Computed values

Compound & Case & Theory & Remark & Result \\
\hline
a-InGaZnO (In:Ga:Zn = 4:2:3) & O atom (bonded to 2 In and 2 Zn at 1.95 to 2.51 Å), quenched structure 1, no defects & r2SCAN & such values missed their lab check; a learned potential made the glass & quadrupole coupling C_Q of ¹⁷O -3.17 MHz; field-gradient asymmetry η 0.36 \\
amorphous InGaZnO4 generated with a cooling rate of 270 K/ps & O atom (bonded to 1 In, 2 Ga and 1 Zn; 3.01 Å from the defect) at an O vacancy holding one H (charge -1; as H on metal; the missing O was bonded to 2 In and 1 Ga; nearest metals In at 1.8 Å, Ga at 2.1 Å, In at 2.4 Å, In at 3.5 Å and Ga at 3.5 Å) & HSE06 on r2SCAN geometries & such values missed their lab check; a learned potential made the glass; it may ionize in a larger cell; metals trap two of the electrons, and in HSE06 such forms are almost never as stable as charge +1; the sign means little, as η is near 1 & quadrupole coupling C_Q of ¹⁷O -1.15 MHz \\
amorphous In2O3 & O atom (bonded to 3 In; to 4 In without the defect; 2.83 Å from the defect) at interstitial H (charge +1; as a hydroxyl; nearest metals In at 2.5 Å, In at 2.6 Å, In at 2.7 Å, In at 2.7 Å and In at 2.7 Å) & r2SCAN & such values missed their lab check; a learned potential made the glass & quadrupole coupling C_Q of ¹⁷O 2.55 MHz; field-gradient asymmetry η 0.54 \\
amorphous InZnO_x (In/Zn = 1/1) & O atom (bonded to 3 In and 1 Zn; to 2 In and 2 Zn without the defect; 2.53 Å from the defect) at interstitial H (charge -1; as H on metal; nearest metals Zn at 1.6 Å, In at 1.9 Å, Zn at 2.4 Å, Zn at 2.7 Å and In at 2.8 Å) & HSE06 on r2SCAN geometries & such values missed their lab check; a learned potential made the glass; usually not the lowest form at this charge & quadrupole coupling C_Q of ¹⁷O -3.10 MHz \\
amorphous Ga2O3 & O atom (bonded to 4 Ga; to 3 Ga without the defect; 2.88 Å from the defect) at an O vacancy (charge +2; the missing O was bonded to 3 Ga; nearest metals Ga at 2.3 Å, Ga at 2.4 Å, Ga at 2.7 Å, Ga at 3.0 Å and Ga at 3.3 Å) & LAK on r2SCAN geometries & such values missed their lab check; a learned potential made the glass; the sign means little, as η is near 1 & quadrupole coupling C_Q of ¹⁷O 2.16 MHz \\
a-InGaZnO (In:Ga:Zn = 1:1:2) & O atom (bonded to 4 Zn; 2.90 Å from the defect) at an O vacancy holding one H (charge +1; as H on metal; the missing O was bonded to 1 In, 1 Ga and 2 Zn; nearest metals Zn at 2.0 Å, Zn at 2.0 Å, In at 2.2 Å, Ga at 2.5 Å and Zn at 3.4 Å) & HSE06 on r2SCAN geometries & such values missed their lab check; a learned potential made the glass & quadrupole coupling C_Q of ¹⁷O 3.04 MHz \\
amorphous GaZnO_x (Ga/Zn = 5/1) & O atom (bonded to 2 Ga and 1 Zn; 3.07 Å from the defect) at an O vacancy (charge 0; the missing O was bonded to 3 Ga; nearest metals Ga at 1.5 Å, Ga at 1.9 Å, Ga at 2.5 Å, Ga at 3.1 Å and Ga at 3.5 Å) & r2SCAN & such values missed their lab check; a learned potential made the glass & quadrupole coupling C_Q of ¹⁷O 5.21 MHz; field-gradient asymmetry η 0.66 \\
a-InGaZnO (In:Ga:Zn = 2:1:2) & O atom (bonded to 2 In, 1 Ga and 1 Zn; 3.67 Å from the defect) at interstitial H (charge -1; as a hydroxyl; nearest metals Ga at 2.3 Å, In at 2.4 Å, In at 2.6 Å, Zn at 2.7 Å and In at 2.9 Å) & LAK on r2SCAN geometries & such values missed their lab check; a learned potential made the glass; metals trap two of the electrons, and in HSE06 such forms are almost never as stable as charge +1 & quadrupole coupling C_Q of ¹⁷O -1.86 MHz \\
amorphous InGaO_x (In/Ga = 1/5) & O atom (bonded to 1 In and 2 Ga; 3.88 Å from the defect) at interstitial H (charge -1; as a hydroxyl; nearest metals Ga at 2.5 Å, In at 2.6 Å, Ga at 2.7 Å, Ga at 3.0 Å and Ga at 3.1 Å) & LAK on r2SCAN geometries & such values missed their lab check; a learned potential made the glass; metals trap two of the electrons, and in HSE06 such forms are almost never as stable as charge +1 & quadrupole coupling C_Q of ¹⁷O 5.91 MHz \\
amorphous In-Ga oxide (In:Ga = 2:1) & O atom (bonded to 2 In and 1 Ga at 1.84 to 2.08 Å), defect-free, quenched sample 1 & r2SCAN with semicore states & such values missed their lab check; a learned potential made the glass & quadrupole coupling C_Q of ¹⁷O 5.50 MHz \\
amorphous InZnO_x (In/Zn = 1/5) & O atom (bonded to 2 In and 2 Zn; 3.46 Å from the defect) at an O vacancy (charge 0; the missing O was bonded to 4 Zn; nearest metals Zn at 1.7 Å, Zn at 1.9 Å, Zn at 2.1 Å, Zn at 2.8 Å and Zn at 2.9 Å) & HSE06 on r2SCAN geometries & such values missed their lab check; a learned potential made the glass; it may ionize in a larger cell & quadrupole coupling C_Q of ¹⁷O 1.91 MHz \\
amorphous In-Ga oxide (In:Ga = 3:1) & O atom (bonded to 4 In; 2.85 Å from the defect) at an O vacancy holding one H (charge -1; as H on metal; the missing O was bonded to 3 In and 1 Ga; nearest metals In at 2.0 Å, Ga at 2.1 Å, In at 2.5 Å, In at 3.3 Å and In at 3.6 Å) & HSE06 on r2SCAN geometries & such values missed their lab check; a learned potential made the glass; it may ionize in a larger cell; metals trap two of the electrons, and in HSE06 such forms are almost never as stable as charge +1; includes a lasting rearrangement of the glass & quadrupole coupling C_Q of ¹⁷O -2.23 MHz \\